Simulation summary

With harmonic transition-state theory on RPBE//rev-vdW-DF2, we obtain for the reaction CH3CH2OH* → CH3CHOH* + H* on Ir(111) precovered with 1.9 hfac per nm² (1.61 nm² cell, hfac: hexafluoroacetylacetonate) (remark: the barrier may be too high, as the path starts above the reactants' lowest state; any barrier to entering the layer is left out) a common logarithm of the reaction probability per surface collision from the gas phase at 300 °C, layer blocking not included of -14.0.

With harmonic transition-state theory on r2SCAN+rVV10//rev-vdW-DF2, we obtain for the reaction N2H4* → 2 NH2* on Mo(110) precovered with 2.3 (EtCp) per nm² (1.75 nm² cell) (remark: the same calculation in rev-vdW-DF2 missed its lab check on clean surfaces' barriers; any barrier to entering the layer is left out) a common logarithm of the reaction probability per surface collision from the gas phase at 300 °C, layer blocking not included of 0.0.

Calculations on the reaction Ru(C2H5)Cp(CO)2* → RuCp(CO)2* + C2H5* on Ru(0001) precovered with 5.0 C2H5 per nm² (1.59 nm² cell) with harmonic transition-state theory on rev-vdW-DF2 (remark: this method missed its lab check on clean surfaces' barriers; the layer rearranges into a higher form than its reference, and a lower one may exist; the search may have missed a lower arrangement of the layer; any barrier to entering the layer is left out; may be too fast, as any rise to the separated fragments isn't counted) yield a common logarithm of the reaction probability per surface collision from the gas phase at 300 °C, layer blocking not included of -3.9.

With harmonic transition-state theory on rev-vdW-DF2, we obtain for CH3CH2OH* dissociation to CH2CH2OH* + H* on F/Rh(111) with 9.9 F atoms/nm² (supercell area of 1.01 nm²) (remark: this method missed its lab check on clean surfaces' barriers; any barrier to entering the layer is left out) a common logarithm of the reaction probability per surface collision from the gas phase at 300 °C, layer blocking not included of 0.0.

With harmonic transition-state theory on RPBE//rev-vdW-DF2, we obtain for the decomposition of MoOCl4* to MoCl4* + O* over silicon-terminated tetragonal MoSi2(112) with preadsorbed iodine (5.6 atoms/nm²) (supercell area of 1.24 nm²) (remark: the barrier may be too high, as the path starts above the reactants' lowest state; the surface itself rearranges; the layer rearranges into a higher form than its reference, and a lower one may exist; the search may have missed a lower arrangement of the layer; any barrier to entering the layer is left out; may be too fast, as any rise to the separated fragments isn't counted) a common logarithm of the reaction probability per surface collision from the gas phase at 300 °C, layer blocking not included of -32.5.